First-principles data

## [In(H2O)6]3+ + C2H3O3- = [In(C2H3O3)(H2O)4]2+ + 2 H2O (aqueous), ligand, in any protonation state: glycolate
PBE0-D3(BJ)/SMD//B3LYP-D4 with no outer waters results
remark: the same calculation in ωB97M-V/SMD missed its lab check; the method's mean absolute error on like measurements is 8.8 log units
log10 of the binding constant at 25 °C: 9.9

## MoOBr4 adsorbed on Si-terminated Mo3Si(110)
detailed balance with unit sticking on optB88-vdW//rev-vdW-DF2 results
remark: the same calculation in rev-vdW-DF2 missed its lab check on binding energies
log10 of the desorption rate constant in s⁻¹ (200 °C): -21.6
log10 of the desorption rate constant in s⁻¹ (300 °C): -14.7
log10 of the desorption rate constant in s⁻¹ (400 °C): -9.9